Calculated properties

When the reaction Ru(Me-amd)2(CO)2* → Ru(CH3NC(CH3)NCH2)(Me-amd)(CO)2* + H* on Ru(0001) precovered with 1.9 Me-amd per nm² (1.59 nm² cell, Me-amd: N,N'-dimethylacetamidinate) is calculated with r2SCAN+rVV10//rev-vdW-DF2 (remark: the same calculation in rev-vdW-DF2 missed its lab check on clean surfaces' barriers; the clean surface was searched harder than the layer), the difference in gas-referenced transition-state energy between the covered and clean surfaces (covered − clean) is 1.30 eV.